formula & symmetry & functional & bulk modulus K [GPa] & measured \\
\hline
ordered Al₀.₅Ga₀.₅P₀.₂₅As₀.₂₅Sb₀.₅ & Amm2, no. 38 & DFT-PBEsol & 63 & - \\
LiScSeTe & R3m & DFT-PBEsol & 44 & - \\
Hf₃VN₄ & P6̄m2, no. 187 & DFT-PBEsol & 282 & - \\
ordered Mg₀.₅Cd₀.₂₅Zn₀.₂₅O & P4̄m2, no. 115 & DFT-PBEsol & 122 & - \\
KNaLi2Se2 & P4mm & SevenNet-l3i5 (machine-learned potential) & 26 & - \\
ordered Sr₀.₇₅Ca₀.₂₅Hg₂ & Cm, no. 8 & PET-OMAD-S (machine-learned potential) & 39 & - \\
PbLaKSeTe₂ & Cmcm, no. 63 & MACE-MPA-0 (machine-learned potential) & 14 & - \\
ε-ZrH₂ & I4/mmm, no. 139 & DFT-r2SCAN & 139 & bulk modulus = 125 GPa \\
CaRhCu₄ & F4̄3m, no. 216 & PET-MAD-S 1.6 (machine-learned potential) & 113 & - \\
ordered Y₂In₀.₅Ga₀.₅N₃ & P2/m, no. 10 & DFT-PBEsol & 174 & - \\
MgY₂N & P6₃/mmc, no. 194 & PET-OMat-S (machine-learned potential) & 56 & - \\
CaPdAgGa & R3m, no. 160 & PET-OMAD-S (machine-learned potential) & 53 & - \\